DFT results

According to HSE06 + one-dimensional multiphonon theory, the vacancy neighboring Te on a lattice site in diamond cubic Si in Fd-3m (net spin 1 μB at charge +1 and 2 μB at charge 0) (remark: the spin is unsure; the carrier changes its orbital on the way; from an extrapolated curve; other routes probably dominate; such values missed their lab check badly, and real capture can be far faster) has a direct multiphonon-emission cross section for conduction-band electron capture at 300 K, q = +1 of 5e-17 cm², a direct multiphonon-emission cross section for conduction-band electron capture at 150 K, q = +1 of 2.3e-18 cm², a direct multiphonon-emission cross section for conduction-band electron capture at 450 K, q = +1 of 2.2e-16 cm², a direct multiphonon electron capture coefficient at 300 K for the defect in charge state +1 of 1e-09 cm³/s and an activation energy of the electron capture cross-section near 300 K, charge state +1 of 0.11 eV.

According to r2SCAN + one-dimensional multiphonon theory with HSE06 coupling, the Mo interstitial in 4H-SiC (net spin 3 μB at charge +3 and 2 μB at charge +2) (remark: the spin is unsure; the repulsion is overstated; such values missed their lab check badly, and real capture can be far faster) has a hole capture cross section by direct multiphonon emission at 300 K for the defect in charge state +2 of 2.2e-21 cm².

According to HSE06 + one-dimensional multiphonon theory, an In-site vacancy in InGaZnO4 in P2/m (with its cations ordered, on the In site with 6 O neighbours at a mean 2.19 Å, net spin 1 μB at charge -2 and 0 μB at charge -3) (remark: the carrier changes its orbital on the way; such values missed their lab check badly, and real capture can be far faster) has a direct multiphonon-emission cross section for conduction-band electron capture at 300 K, q = -2 of 2.8e-19 cm², a direct multiphonon-emission cross section for conduction-band electron capture at 150 K, q = -2 of 3.2e-20 cm², a direct multiphonon-emission cross section for conduction-band electron capture at 450 K, q = -2 of 7.2e-19 cm², a direct multiphonon electron capture coefficient at 300 K for the defect in charge state -2 of 6.5e-12 cm³/s and an activation energy of the electron capture cross-section near 300 K, charge state -2 of 0.07 eV.

At the HISS + one-dimensional multiphonon theory with HSE06 coupling level, Cr on Hf's site in monoclinic HfO2 in P21/c (net spin 2 μB at charge +2 and 1 μB at charge +1) (remark: the same atoms are lower as another defect; the host also self-traps holes; such values missed their lab check badly, and real capture can be far faster) shows a hole capture cross section by direct multiphonon emission at 300 K for the defect in charge state +1 of 2.2e-18 cm².

At the r2SCAN + one-dimensional multiphonon theory with HSE06 coupling level, the N self-interstitial in β-Si3N4 (net spin 1 μB at charge 0 and 0 μB at charge -1, in a metastable form at charge 0) (remark: from an extrapolated curve; near or past the s-wave limit, so it only shows fast capture; such values missed their lab check badly, and real capture can be far faster) shows a hole capture cross section by direct multiphonon emission at 300 K for the defect in charge state -1 of 9.9e-14 cm².

At the HISS + one-dimensional multiphonon theory with HSE06 coupling level, a P-for-O substitution in α-Al2O3 in R-3c (net spin 0 μB at charge +3 and 1 μB at charge +2, in a metastable form at charge +3) (remark: it has rearranged away from the named sites; one charge is never the lowest (negative U); the repulsion is overstated; such values missed their lab check badly, and real capture can be far faster) shows a hole capture cross section by direct multiphonon emission at 300 K for the defect in charge state +2 of 6.6e-23 cm².

At the HSE06 + one-dimensional multiphonon theory level, F on N's site in wurtzite GaN in P63mc (net spin 0 μB at charge +2 and 1 μB at charge +1) (remark: one charge is never the lowest (negative U); one vibration describes it poorly; from an extrapolated curve; near or past the s-wave limit, so it only shows fast capture; such values missed their lab check badly, and real capture can be far faster) shows a direct multiphonon-emission cross section for conduction-band electron capture at 300 K, q = +2 of 3.3e-13 cm², a direct multiphonon-emission cross section for conduction-band electron capture at 150 K, q = +2 of 1.4e-13 cm², a direct multiphonon-emission cross section for conduction-band electron capture at 450 K, q = +2 of 4.6e-13 cm², a direct multiphonon electron capture coefficient at 300 K for the defect in charge state +2 of 8.7e-06 cm³/s and an activation energy of the electron capture cross-section near 300 K, charge state +2 of 0.03 eV.

At the r2SCAN + one-dimensional multiphonon theory with HSE06 coupling level, a Rh-for-Zr substitution in monoclinic ZrO2 (net spin 0 μB at charge -1 and 1 μB at charge -2) (remark: one charge is never the lowest (negative U); the carrier changes its orbital on the way; from an extrapolated curve; such values missed their lab check badly, and real capture can be far faster) shows a direct multiphonon-emission cross section for conduction-band electron capture at 300 K, q = -1 of 3.9e-17 cm².

According to r2SCAN + one-dimensional multiphonon theory with HSE06 coupling, a C-for-O substitution in α-quartz SiO2 (net spin 1 μB at charge +1 and 2 μB at charge 0, in a metastable form at charge +1) (remark: one charge is never the lowest (negative U); from an extrapolated curve; such values missed their lab check badly, and real capture can be far faster) has a hole capture cross section by direct multiphonon emission at 300 K for the defect in charge state 0 of 1.8e-16 cm².